Calculations on La5IrGe2N (Cmc2_1, No. 36) with r²SCAN yield a density of 7.48 g/cm³.

With r²SCAN, we obtain for FeCo4Pt (P6/mmm, No. 191) a density of 11.3 g/cm³.

With r²SCAN, we obtain for Nb3Ge (I-4, No. 82) a density of 8.33 g/cm³. Experiment gives Nb3Ge (β-W type, Pm-3n) a density of 8.47 g/cm³ (X-ray density).

Calculations on BaSrSnSe4 (Ama2, No. 40) with r2SCAN+rVV10 yield a density of 4.85 g/cm³.

Calculations on Nb5VW2 (I4/mmm, No. 139) with r²SCAN yield a density of 10.8 g/cm³.

Calculations on CeMg2H7 (P4_12_12, No. 92) with r²SCAN yield a density of 3.50 g/cm³.

Calculations on Ba4FeIr2O10 (Cmc2_1, No. 36) with r2SCAN+U yield a density of 7.53 g/cm³.

With r2SCAN+rVV10, we obtain for Sr2MnGaSe5 (Cmc2_1, No. 36) a density of 5.14 g/cm³.